- migration of F along a Σ3 [1-10](112) symmetric tilt grain boundary in fcc-Al: DFT (r2SCAN) (remark: this method missed its lab check) Em of the F–vacancy complex on Al sites, ∥ [1-10] 0.62 eV, Em of the F–vacancy complex on Al sites, ∥ [11-1] 0.88 eV, activation energy for migration of interstitial F along [1-10] 0.20 eV, activation energy for migration of interstitial F along [11-1] 0.68 eV